Calculated properties

1. (010) LaSbP2 surface (space group Cm), d_slab = 15.9 Å: PBEsol+D3(BJ) ionization potential 4.32 eV
2. NbAu2 (space group P6/mmm), rhenium substituting for gold (ReAu), 16.7% Re substitution: HSEsol density of states within about 0.4 eV of the Fermi level 0.542 states/eV per atom
3. AgCu3V4O12 (space group Im-3), neutral silver antisite on the vanadium site (Ag_V), relative to the pure elements, supercell of 40 atoms: HSE06 (remark: doubtful: it includes the strain energy of another functional's geometry) formation energy 8.91 eV
4. WVO4 (space group Pmn21), (100) surface, 5.6 Å film: r2SCAN ionization potential 4.43 eV
5. Sc4In3N7 (space group R3), lutetium substituting for scandium (LuSc) (site 1 of 2), 6.25% Lu substitution: r2SCAN computed widest gap near the Fermi level 2.212 eV, computed gap between filled and empty levels 2.212 eV
6. Fe3CoPtNi3 (space group Fmmm): PBEsol lattice constant a 7.106 Å, lattice constant b 7.147 Å, lattice constant c 14.36 Å
7. (001) Y2SiSe surface (space group I41/amd), d_slab = 8.6 Å: PBEsol (remark: doubtful) work function 3.72 eV
8. Ba3CaSe4 (space group Cmmm), sulfur substituting for selenium (SSe) (next to 5 Ba and 1 Ca), substituted fraction x = 1/16: r²SCAN+rVV10 computed widest gap near the Fermi level 2.230 eV, computed gap between filled and empty levels 2.230 eV
9. rhombohedral BiFeO3 (space group R3c), boron substituting for iron (BFe), substituted fraction x = 1/8: r2SCAN lattice constant a 5.535 Å, lattice constant c 14.16 Å, mean distance from the doped site to its 6 nearest neighbours 2.175 Å, change in volume per atom 0.516 %
10. RbKAgP (space group Amm2), neutral silver antisite on the rubidium site (AgRb), periodic cell with 32 atoms: HSE06 computed widest gap near the Fermi level 1.440 eV, computed gap between filled and empty levels 1.440 eV
11. (110) InBN2 surface (space group I-42d), d_slab = 9.5 Å: SevenNet-0+D3(BJ) (machine-learned potential) surface energy 1.03 J/m2
12. Li10CuAgO8 (space group C2/m): PBEsol onset of strong absorption (10 per μm) 1.808 eV, reflectance at 589 nm 27.30 %, refractive index at 589 nm 2.794, extinction coefficient at 589 nm 0.989, refractive index at 193 nm 1.455, extinction coefficient at 193 nm 0.696